Calculated properties

rutile VO2 in P42/mnm, +2.4% uniaxial strain along [001] by GGA-PBEsol → density of states within about 0.2 eV of the Fermi energy 0.525 states/eV per atom, spin polarisation in the vicinity of the Fermi level 95.59 %, largest atomic spin magnetic moment 1.037 μ_B, strain energy 5.899 meV per atom, uniaxial stress σ (positive in tension) 8.275 GPa
Sn2LaGe2 in P-3m1, #164 by GGA-PBEsol → out-of-plane (c-axis) ρλ product 17.50 10⁻¹⁶ Ω m²
ordered Sn0.5Ge0.5 in P2, #3 by GGA-PBEsol → E_form 0.09 eV atom⁻¹
ordered AlAs0.8Sb0.2 in R3m, #160, uniaxial [0001] strain of +1.6% by GGA-PBEsol → mean atomic volume 24.4 Å^3/atom